DFT results

DFT-r2SCAN gives Sc-doped InAs (F-43m, 2.8×10²⁰ cm⁻³, 1.56% of In sites substituted) (neutral dopants in a periodic supercell, lattice constants fixed at the undoped r2SCAN+rVV10 values, without SOC) (remark: not checked against measurements) an rms electron–impurity matrix element times supercell volume at momentum transfer 0.45 Å⁻¹, 1.25 eV from the band edge of 130 eV Å³.

TASK on r2SCAN geometries predicts that Cl_O-doped rutile-type GeO2 (P42/mnm) at 1.04% O-site occupancy (7.5×10^20 cm^-3) (neutral dopants on a regular lattice, r2SCAN cell of the dopant-free crystal, SOC off) (remark: not checked against measurements) has an rms electron–impurity matrix element times supercell volume at momentum transfer 0.62 Å⁻¹, 1.07 eV from the band edge of 100 eV Å³.

DFT-r2SCAN predicts that Ce-substituted Zn2SnO4 (P4122) (3.12% Zn-site substitution, [Ce] = 7.7×10²⁰ cm⁻³) (ordered neutral dopants, site CN = 4 (O neighbors), undoped-host lattice (r2SCAN), w/o SOC) (remark: not checked against measurements; the relaxation didn't fully converge) has an rms electron–impurity matrix element times supercell volume at momentum transfer 0.63 Å⁻¹, 1.11 eV from the band edge of 42 eV Å³.

DFT-r2SCAN gives InP (F-43m) with As on 1.56% of the P sites (3.1×10²⁰ cm⁻³) (periodic array of neutral dopants, at the undoped r2SCAN+rVV10 lattice, no spin-orbit coupling) (remark: not checked against measurements) an rms electron–impurity matrix element times supercell volume at momentum transfer 0.93 Å⁻¹, 0.88 eV from the band edge of 11 eV Å³.

LAK on r2SCAN geometries predicts that Al-doped GaAs (F-43m, 3.4×10²⁰ cm⁻³, 1.56% of Ga sites substituted) (neutral dopants on a regular lattice, r2SCAN cell of the dopant-free crystal, SOC off) (remark: not checked against measurements) has an rms electron–impurity matrix element times supercell volume at momentum transfer 0.96 Å⁻¹, 0.43 eV from the band edge of 26 eV Å³.

HSE06 on r2SCAN geometries gives I-doped CdTe (F-43m, 4.5×10²⁰ cm⁻³, 3.12% of Te sites substituted) (neutral dopants in a periodic supercell, lattice constants fixed at the undoped r2SCAN+rVV10 values, without SOC) (remark: not checked against measurements) an rms electron–impurity matrix element times supercell volume at momentum transfer 0.48 Å⁻¹, 1.21 eV from the band edge of 4 eV Å³.

TASK on r2SCAN geometries predicts that InN in the P63mc structure containing 8.9×10²⁰ germanium impurities per cubic centimeter on 2.78% of the indium lattice positions (neutral dopants on a regular lattice, r2SCAN cell of the dopant-free crystal, SOC off) (remark: not checked against measurements) has an rms electron–impurity matrix element times supercell volume at momentum transfer 0.55 Å⁻¹, 1.44 eV from the band edge of 40 eV Å³.

TASK on r2SCAN geometries gives titanium-doped rutile GeO2 (P42/mnm), 6.25% Ge-site substitution, 2.2×10²¹ cm⁻³ (neutral dopants on a regular lattice, r2SCAN cell of the dopant-free crystal, SOC off) (remark: not checked against measurements) an rms electron–impurity matrix element times supercell volume at momentum transfer 0.90 Å⁻¹, 1.89 eV from the band edge of 38 eV Å³.

TASK on r2SCAN geometries predicts that InN in the P63mc structure containing 4.5×10²⁰ oxygen impurities per cubic centimeter on 1.39% of the nitrogen lattice positions (neutral dopants on a regular lattice, r2SCAN cell of the dopant-free crystal, SOC off) (remark: not checked against measurements) has an rms electron–impurity matrix element times supercell volume at momentum transfer 0.37 Å⁻¹, 0.90 eV from the band edge of 56 eV Å³.

DFT-r2SCAN predicts that Al-doped InP (F-43m, 6.1×10²⁰ cm⁻³, 3.12% of In sites substituted) (neutral dopants in a periodic supercell, lattice constants fixed at the undoped r2SCAN+rVV10 values, without SOC) (remark: not checked against measurements) has an rms electron–impurity matrix element times supercell volume at momentum transfer 0.93 Å⁻¹, 0.90 eV from the band edge of 31 eV Å³.

DFT-r2SCAN gives Ta-substituted Zn2SnO4 (P4122) (6.25% Sn-site substitution, [Ta] = 7.7×10²⁰ cm⁻³) (neutral dopants on a regular lattice, r2SCAN cell of the dopant-free crystal, SOC off) (remark: not checked against measurements) an rms electron–impurity matrix element times supercell volume at momentum transfer 0.63 Å⁻¹, 1.11 eV from the band edge of 33 eV Å³.

HSE06 on r2SCAN geometries predicts that MgZnO2 (Pmc21) with Cl on 3.12% of the O sites (1.3×10²¹ cm⁻³) (ordered alloy, periodic array of neutral dopants, site beside 2 Mg and 2 Zn, at the undoped r2SCAN lattice, site symmetry m, no spin-orbit coupling) (remark: not checked against measurements; another form is close in energy, and other methods may prefer it) has an rms electron–impurity matrix element times supercell volume at momentum transfer 0.74 Å⁻¹, 1.26 eV from the band edge of 14 eV Å³.

HSE06 on r2SCAN geometries gives Zn2SnO4 (P4122) with Zr on 12.5% of the Sn sites (1.5×10²¹ cm⁻³) (periodic array of neutral dopants, at the undoped r2SCAN lattice, no spin-orbit coupling) (remark: not checked against measurements) an rms electron–impurity matrix element times supercell volume at momentum transfer 0.81 Å⁻¹, 1.69 eV from the band edge of 48 eV Å³.

DFT-r2SCAN gives rhombohedral InGaZnO4 (R3m) with La substituting for 11.1% of the In (1.4×10²¹ dopants per cm³) (crystal with separate Ga and Zn layers, neutral dopants in a periodic supercell, undoped r2SCAN lattice parameters, without SOC) (remark: not checked against measurements) an rms electron–impurity matrix element times supercell volume at momentum transfer 0.73 Å⁻¹, 1.51 eV from the band edge of 19 eV Å³.

r2SCAN on r2SCAN+rVV10 geometries predicts that 2H-WSe2 (P63/mmc) with O on 1% of the Se sites (3.2×10²⁰ cm⁻³) (bulk layered crystal, periodic array of neutral dopants, at the undoped r2SCAN+rVV10 lattice, no spin-orbit coupling) (remark: not checked against measurements) has an rms electron–impurity matrix element times supercell volume at momentum transfer 0.76 Å⁻¹, 0.01 eV from the band edge of 10 eV Å³.

LAK on r2SCAN geometries gives Pb-doped SiGe (F-43m, 3.7×10²⁰ cm⁻³, 1.56% of Ge sites substituted) (ordered alloy, neutral dopants in a periodic supercell, undoped r2SCAN lattice parameters, without SOC) (remark: not checked against measurements) an rms electron–impurity matrix element times supercell volume at momentum transfer 0.57 Å⁻¹, 0.04 eV from the band edge of 5 eV Å³.

r2SCAN on r2SCAN+rVV10 geometries gives 2H-MoS2 (P63/mmc) with Se on 6.25% of the S sites (2.3×10²¹ cm⁻³) (bulk layered crystal, periodic array of neutral dopants, at the undoped r2SCAN+rVV10 lattice, no spin-orbit coupling) (remark: not checked against measurements) an rms electron–impurity matrix element times supercell volume at momentum transfer 1.14 Å⁻¹, 0.02 eV from the band edge of 6 eV Å³.

DFT-r2SCAN gives P-doped β-Ga2O3 (C2/m, 1.67% of Ga sites substituted, 6.3×10²⁰ cm⁻³) (neutral dopants periodically arranged on Cs sites with 4-fold oxygen coordination, undoped lattice constants from r2SCAN, SOC omitted) (remark: not checked against measurements) an rms electron–impurity matrix element times supercell volume at momentum transfer 0.56 Å⁻¹, 0.92 eV from the band edge of 11 eV Å³.

TASK on r2SCAN geometries predicts that I-substituted In2O3 (Ia-3, 1.04% of O atoms replaced, dopant density 4.8×10²⁰ cm⁻³) (neutral dopants on a regular lattice, r2SCAN cell of the dopant-free crystal, SOC off) (remark: not checked against measurements) has an rms electron–impurity matrix element times supercell volume at momentum transfer 0.54 Å⁻¹, 0.99 eV from the band edge of 39 eV Å³.

TASK on r2SCAN geometries gives GaAlAs2:S (P-4m2, 6.25% of As sites, [S] = 1.4×10²¹ cm⁻³) (ordered alloy, neutral dopants in a periodic supercell, undoped r2SCAN lattice parameters, without SOC) (remark: not checked against measurements) an rms electron–impurity matrix element times supercell volume at momentum transfer 1.11 Å⁻¹, 0.00 eV from the band edge of 52 eV Å³.

LAK on r2SCAN geometries gives MgZnO2 (Pmc21) with Ge on 3.12% of the Mg sites (6.6×10²⁰ cm⁻³) (ordered alloy, periodic array of neutral dopants, at the undoped r2SCAN lattice, no spin-orbit coupling) (remark: not checked against measurements) an rms electron–impurity matrix element times supercell volume at momentum transfer 0.56 Å⁻¹, 0.78 eV from the band edge of 220 eV Å³.

DFT-r2SCAN gives InGaZnO4:Ti (R3m) at a doping concentration of 4.9×10²⁰ cm⁻³ (4% of In replaced) (crystal with separate Ga and Zn layers, neutral dopants in a periodic supercell, undoped r2SCAN lattice parameters, without SOC) (remark: not checked against measurements) an rms electron–impurity matrix element times supercell volume at momentum transfer 0.50 Å⁻¹, 0.80 eV from the band edge of 13 eV Å³.

DFT-r2SCAN predicts that AlAs (F-43m) with S on 6.25% of the As sites (1.4×10²¹ cm⁻³) (periodic array of neutral dopants, at the undoped r2SCAN lattice, no spin-orbit coupling) (remark: not checked against measurements) has an rms electron–impurity matrix element times supercell volume at momentum transfer 1.11 Å⁻¹, 0.00 eV from the band edge of 35 eV Å³.

DFT-r2SCAN predicts that rutile GeO2 (P42/mnm) with Sn on 4.17% of the Ge sites (1.5×10²¹ cm⁻³) (periodic array of neutral dopants, at the undoped r2SCAN lattice, no spin-orbit coupling) (remark: not checked against measurements) has an rms electron–impurity matrix element times supercell volume at momentum transfer 0.73 Å⁻¹, 1.54 eV from the band edge of 3 eV Å³.